Compound  Symmetry  System  Method  Remark  Result
anatase TiO<sub>2</sub>:Sc,W (2 Sc and 1 W at Ti sites, 8-formula-unit cell)  -  lowest arrangement found, stress-free, space group Cm, the ideal anatase cell's axes a ≤ b  LDA  the same calculation in PBEsol on the r2SCAN+rVV10 structure missed its lab check  high-frequency dielectric constant along a 6.13; high-frequency relative permittivity ε<sub>∞</sub> in the b direction 5.98; electronic (ion-clamped) permittivity along c 5.57
amorphous InGaZnO4 of low density (5.24 g/cm³)  -  Zn atom (bonded to 3 O; to 4 O without the defect; 2.59 Å from the defect) at an O vacancy holding two H (charge +2; as one H on metal and a hydroxyl; the missing O was bonded to 2 Ga and 1 Zn; nearest metals Ga at 1.9 Å, Ga at 1.9 Å, Zn at 2.6 Å, In at 3.6 Å and Ga at 3.8 Å)  r2SCAN  such values missed their lab check; a learned potential made the glass  ⁶⁷Zn NQCC (C_Q) 53.2 MHz; asymmetry parameter of the nuclear quadrupole interaction 0.28
C (carbon)  #227  in tension along [211], other stresses relaxed  r2SCAN  -  true stress in tension at 15% strain 90.0 GPa
dissociative ionization of gas-phase TaS<sub>2</sub> by electron impact to give TaS⁺ + S + 2e⁻  -  -  CCSD(T)//ωB97X-D3(BJ)  not checked against measurements; a ground state's spin is unsure  0 K thermochemical threshold energy 12.72 eV
non-crystalline SiO<sub>2</sub> with 4.1 surface OH groups per square nanometer  -  reaction acetone → C3H6O* (in which the surface's O-Si bond parts), 1.45 nm² cell  r2SCAN+rVV10  not checked against measurements; one patch of a glass that a learned potential made; the slab has a lower form  energy of the adsorbed products relative to the separated reactants -1.30 eV
the gas-phase dissociative electron attachment e⁻ + ZrF4(py) → ZrF3(py) + F⁻  -  py: pyridine  ωB97M-V//ωB97X-D3(BJ)  not checked against measurements  0 K thermochemical threshold energy 3.29 eV
amorphous indium gallium oxide with an atomic In:Ga ratio of 1:5  -  Ga atom (neighbours O at 1.81, 1.82, 1.85 and 1.91 Å; nearest metal Ga at 3.17 Å; 2.41 Å from the defect) at interstitial H (charge +1; as a hydroxyl; nearest metals Ga at 2.3 Å, Ga at 2.4 Å, Ga at 2.5 Å, In at 3.1 Å and In at 3.2 Å)  r2SCAN  not checked against measurements; a learned potential made the glass; without the cell's charged background, about 0.2 eV higher per unit of positive charge; with the core hole its sign may differ  initial-state Ga 1s core-level binding energy shift relative to the Ga average in the defect-free film -0.06 eV; change in the atom's initial-state Ga 1s binding energy on introducing the defect 0.34 eV
cubic yttrium sesquioxide  #206  V<sub>O</sub>-V<sub>O</sub> associate, charge +1, spin 1/2, about C2 symmetry, nucleus: O with 4 Y at 2.23 to 2.34 Å, 4.68 Å from the atom with the most spin, mean of 2 alike  DD-PBE0 on HSE06 geometries  -  isotropic ¹⁷O hyperfine constant A<sub>iso</sub> 4.62 MHz; ¹⁷O anisotropic hfi parameter (A∥ − a)/2 0.76 MHz; quadrupolar coupling constant χ of oxygen-17 -0.70 MHz; net unpaired spin inside the atomic Voronoi polyhedron -0.018 electrons